First-principles data

[r²SCAN + spin-orbit coupling + Boltzmann transport with a constant mean free path] La3PbC (space group Pm-3m), r2SCAN structure (remark: the same calculation in r2SCAN missed its lab check): apparent Hall density at T = 295 K based on the magnitude of the average R_H = 0.861 ×10²² cm⁻³, carrier Hall mobility normalised to a mean free path of 1 nm at 295 K = 2.81 cm²/(V s)